Simulation summary

Calculations on the (11-20) surface of Se2SnTa (P6_3/mmc, No. 194) (d_slab = 5.1 Å) with PET-OMat-S (machine-learned potential) yield a specific surface energy of 0.77 J m⁻².

With DFT-PBEsol, we obtain for the (11-20) surface of Ti2RhN (R-3m) (8.7 Å film) a specific surface energy of 2.46 J m⁻².